Calculated properties

AlPu3 [P4mm, No. 99] (+2.4% isotropic strain within the (001) plane) was studied in PBEsol, where its atomic volume equals 20 Å^3/atom.
rutile vanadium dioxide [P4_2/mnm, No. 136] was studied in TPSS, where its magnetization M equals 0.3 Bohr magnetons per atom.
GePb3S2Se2 [Cmmm, No. 65] was studied in PBEsol, where its formation energy per atom equals -0.4 eV atom⁻¹.
Ba2TiPbO6 [P4/mmm] was studied in MACE-MPA-0 (machine-learned potential) (remark: without LO-TO splitting), where its top zone-centre optical mode equals 643 1/cm.